Simulation summary

compound	system	method	shortest F-Si contact [Å]	shortest F-Ti contact [Å]	Bader partial charge on the F solute [e]	extra boundary-normal displacement of the grains compared with the clean boundary (positive = expansion) [Å]
F_i at the (011) twin boundary in TiSi2 (C54)	solute coverage 3.53 nm⁻², axes a < b < c	r²SCAN	1.82	2.04	-0.95	0.19